Simulation summary

We ran r2SCAN meta-GGA on an ordered alloy formed by replacing 1 out of every 2 Al atoms with Ga in aluminum nitride (AlN) [P6$_3$mc] (wurtzite, charge-neutral AlGaN$_2$ cell, space group P3m1, Ga occupying entire (0001) planes, (10$\bar{1}$0)[$\bar{1}$2$\bar{1}$0] shear with all other stress components relaxed) (remark: not checked against measurements; earlier instabilities weren't tested) and found that its ideal shear strength (first peak of the true stress) is 20.6 GPa, its engineering shear strain at the peak stress is 24.5 % and its change in the ideal shear strength from the pure host's is 3.3 %.